DFT results

hydrogen-terminated 4H-SiC(0001̄) surface, neutral O atom on C's site, 0.98 nm² surface cell by RPBE//r2SCAN+rVV10 (remark: r2SCAN+rVV10 missed its lab check; a state is metallic, and so sensitive to the k-mesh; includes a rearrangement of the surface) → segregation energy from the fifth atomic layer to the top atomic layer, with that site's H gone to the gas as ½ H2 (negative if favourable) -1.58 eV
amorphous oxide with a metal composition of In:Ga:Zn = 2:1:1, O atom (bonded to 3 In and 1 Zn; 3.59 Å from the defect) at an O vacancy (charge 0; the missing O was bonded to 2 In and 2 Zn; nearest metals Zn at 1.6 Å, Zn at 1.9 Å, In at 2.1 Å, In at 2.5 Å and Ga at 3.4 Å) by r²SCAN (remark: not checked against measurements; a learned potential made the glass; with the core hole its sign may differ) → initial-state O 1s core-level binding energy shift relative to the O average in the defect-free film 0.78 eV, initial-state chemical shift of the O 1s XPS binding energy from the same atom's defect-free value -0.24 eV
amorphous oxide with a metal composition of In:Ga:Zn = 2:1:2, Zn atom (bonded to 4 O; 3.92 Å from the defect) at interstitial H (charge -1; as H on metal; nearest metals In at 1.9 Å, In at 2.0 Å, Zn at 3.1 Å, Zn at 3.2 Å and In at 3.3 Å) by r²SCAN (remark: such values missed their lab check; a learned potential made the glass; the structure isn't a minimum in HSE06; usually not the lowest form at this charge) → ⁶⁷Zn quadrupole coupling C_Q (eQV_zz/h) 27.6 MHz, asymmetry ηQ of the quadrupole coupling tensor 0.64
H-precovered Si(001)-(2×1), reaction site excepted, with one Sb atom in the subsurface directly under the site, reaction Cl* + H* → HCl(g) (recombinative desorption) at neighbouring atoms of two dimers in one row (Si-Cl and Si-H), surface cell area 2.36 nm² by r2SCAN+rVV10 (remark: its electronic state is in doubt) → difference in zero-point energy between the separated products and the reactant state (products minus reactant) -0.07 eV
the gas-phase dissociative electron attachment e⁻ + NbOF → NbO + F⁻ by r2SCAN-D4//ωB97X-D3(BJ) (remark: not checked against measurements) → 0 K thermochemical limit for the reaction 2.56 eV
tantalum arsenide in I4₁md by PBEsol on rescaled r2SCAN geometries (remark: not checked against measurements) → bulk ballistic conductance per unit area along [001] at 300 K 0.0191 ×10¹⁵ S/m²
SiH3SiH2 adsorbed on Ir(111) precovered with 7.8 Si per nm², 1.03 nm² cell by optB88-vdW//rev-vdW-DF2 (remark: the same calculation in rev-vdW-DF2 missed its lab check on clean surfaces) → ΔEf [SiH₄(g)/H₂(g) reference] -0.87 eV
InGaZnO₄ (amorphous, low density, 5.24 g/cm³), O atom (bonded to 2 Ga and 1 Zn; 2.74 Å from the defect) at interstitial H (charge -1; as H on metal; nearest metals In at 1.7 Å, Ga at 2.7 Å, Zn at 3.0 Å, Zn at 3.3 Å and Ga at 3.5 Å) by r²SCAN (remark: such values missed their lab check; a learned potential made the glass; usually not the lowest form at this charge) → ¹⁷O NMR quadrupolar coupling parameter C_Q 5.62 MHz, asymmetry ηQ of the quadrupole coupling tensor 0.53
gas-phase dissociative electron attachment e⁻ + GaMe3(NH3) → GaMe3⁻ + NH3 by r2SCAN-D4//ωB97X-D3(BJ) (remark: not checked against measurements) → 0 K thermochemical limit for the reaction 0.74 eV
calcium iridium boride (CaIr₂B₂) in Fddd, r2SCAN-relaxed structure, a < b < c by PBEsol + Boltzmann transport with a constant relaxation time (remark: the same calculation in r2SCAN missed its lab check on Hall coefficients for a constant mean free path; the mean Hall coefficient's sign depends on the scattering that is assumed; so anisotropic that a polycrystal's value can lie far from the mean) → ordinary low-field Hall coefficient RH for B ∥ a at 295 K (negative for electrons) 9.80 ×10⁻¹⁰ m³/C, ordinary Hall coefficient for B ∥ b and ωcτ ≪ 1 at 295 K (RH < 0 for electrons) 0.724 ×10⁻¹⁰ m³/C, ordinary part of the weak-field Hall coefficient at 295 K for H//c (RH < 0 if electron-like) -13.7 ×10⁻¹⁰ m³/C, directional mean of the ordinary Hall coefficient for ωcτ ≪ 1 at 295 K (RH < 0 for electrons) -1.05 ×10⁻¹⁰ m³/C
wurtzite-type Al₀.₈₃Sc₀.₁₇N with lutetium substituted on 8.33% of the cation sites, zero stress, single Al₃₆Sc₈Lu₄N₄₈ SQS, lowest-energy unconstrained switching path found, 48 f.u. reversed by GGA-PBEsol (remark: not checked against measurements) → activation barrier for ferroelectric switching 64.0 meV per formula unit
gas-phase reaction SiH3(NSi2H6) + H2O → SiH2(NSi2H6)(OH) + H2, NSi2H6: disilylamido by r2SCAN-D4//PBE0-D3(BJ) → ΔH_rxn at 298 K -99.3 kJ/mol
initially bare Ge(100), with buckled dimers (p(2×2)), after adsorbing 12.5 F per nm², removal of one surface atom as GeF4(g), 1.28 nm² cell by rev-vdW-DF2//r2SCAN+rVV10 (remark: not checked against measurements; a rebuilt layer, which a real surface needn't reach; an upper bound) → removal energy at the easiest site found, with any ligands taken from the surface 1.31 eV
gaseous CuF(dmap), name: (1-dimethylamino-2-propoxo)fluorocopper by B2GP-PLYP-D3(BJ)//ωB97X-D3(BJ) (remark: not checked against measurements) → vertical ionization potential 9.03 eV, adiabatic electron affinity EA_ad 2.39 eV
clean Cu(111) surface, tricarbonyl(trimethylenemethane)ruthenium adsorbed on a full inhibitor layer of CF3COOH (bound by CF3COOH → C2O2F3* + ½ H2; 6.1 per nm²), less one molecule per cell,, 1.48 nm² surface unit cell by r2SCAN+rVV10 (remark: not checked against measurements) → molecular ΔE_ads (negative for binding) -0.67 eV
gas-phase ion-pair formation e⁻ + InMe2(iPr) → InMe2⁻ + iPr⁺ + e⁻ by ωB97M-V//ωB97X-D3(BJ) (remark: not checked against measurements) → 0 K thermochemical limit for the reaction 8.30 eV